DFT results

RuRh4Ni [Pm]; r²SCAN; unit-cell parameter a: 2.692 Å; unit cell dimension b: 4.280 Å; c-axis lattice parameter: 7.062 Å; theoretical density: 11.88 g/cm^3; avg. NN distance r_NN: 2.626 Å; average distance between Ru and its 12 nearest neighbours: 2.660 Å
Mg2AgGaSe4 [I-42m]; HSE; unit-cell parameter a: 6.019 Å; c-axis lattice parameter: 11.38 Å; theoretical density: 4.368 g/cm^3; avg. NN distance r_NN: 2.490 Å; minimum interatomic distance: 2.418 Å
KB6 [Pm-3m]; r²SCAN; unit-cell parameter a: 4.212 Å; vs measured: a = 4.233 Å (cubic)
YTl2BiS4 [P2/m]; r²SCAN; unit-cell parameter a: 7.077 Å; unit cell dimension b: 4.064 Å; c-axis lattice parameter: 7.814 Å
Fe2ZnAl [I-4m2], Ag_Zn, 1 of 9 replaced; r²SCAN; unit-cell parameter a: 3.674 Å; c-axis lattice parameter: 7.613 Å; mean dopant–neighbour distance over the 12 closest atoms: 2.666 Å; per-atom volume change ΔV/V_0: 1.069 %
Mg9LaSc2 [C2/m], Zr substituting for Sc, 1 in 6; r²SCAN; unit-cell parameter a: 10.28 Å; unit cell dimension b: 5.936 Å; c-axis lattice parameter: 10.28 Å; mean dopant–neighbour distance over the 15 closest atoms: 3.423 Å; per-atom volume change ΔV/V_0: -0.494 %
ScZr2Zn6, (10-10)-oriented slab, ~13 Å slab cut parallel to the {11-20} planes of the hexagonal parent structure; GGA-PBEsol; unit-cell parameter a: 3.158 Å; unit cell dimension b: 7.398 Å; avg. NN distance r_NN: 2.612 Å; distance between the outermost atomic planes: 10.92 Å
Sc5Rh2Au [Fmmm]; r²SCAN; unit-cell parameter a: 10.02 Å; unit cell dimension b: 10.02 Å; c-axis lattice parameter: 12.62 Å